DFT results

Ir2NiTa (space group Cmcm)
functional: r²SCAN
density: 18.48 g/cm³
cohesive energy: 7.30 eV/atom
states at Fermi level: 0.529 per eV per atom

AgScS2 (space group R3m)
functional: r²SCAN
formation energy: -1.4 eV/atom